First-principles data

PBEsol+DMFT run on Pd9Fe2Hf in P4/mmm, No. 123, +2% (110) biaxial strain, out-of-plane dimension fixed finished: calculated band gap = 0.00 eV
DFT (r2SCAN) run on Ni2Mn3RuFe2 in R3m, No. 160 (remark: doubtful) finished: volume = 12.9 Å³ per atom
BLYP run on SnCu6O8 in Fm-3m, No. 225, at 1.5 gigapascals finished: calculated band gap = 0.00 eV
MACE-MPA-0 (machine-learned potential) run on Bi2ZnCdBa in Cmc2_1, No. 36 (remark: without LO-TO splitting) finished: maximum zone-center phonon frequency (no LO-TO splitting) = 123 cm^-1